Task: estimate the DFT-PBEsol result for a (101)-oriented slab of YMg₅ (about 13 Å thick ({301} on the underlying tetragonal axes)).
Answer: lattice constant a 3.505 Å, lattice constant b 12.10 Å, mean distance to the nearest neighbour 3.102 Å and height between the outermost atoms 12.07 Å

Task: estimate the DFT (r2SCAN) result for tetragonal Al₅Ni₄Ta in P4/mmm.
Answer: lattice constant a 2.853 Å, lattice constant c 15.57 Å, density 7.218 g/cm³, mean distance to the nearest neighbour 2.511 Å and shortest distance between two atoms 2.468 Å

Q: What does DFT (r2SCAN) give for Cd-site Li in NaCl-type cadmium(II) selenide (6.25% Li)?
A: The lattice constant a is 5.682 Å, the mean distance from the doped site to its 6 nearest neighbours is 2.873 Å and the change in volume per atom is -0.740 %.

Task: estimate the DFT (r2SCAN) result for trigonal indium monoantimonide in P3m1.
Answer: lattice constant a 4.623 Å and lattice constant c 7.611 Å